## 4H-copper, +1% uniaxial strain parallel to [11-20]
PET-OMat-S (machine-learned potential) results
energy difference ΔE with respect to the unstrained lattice: 0.470 meV per atom
applied uniaxial stress (σ > 0 for tension): 1.244 GPa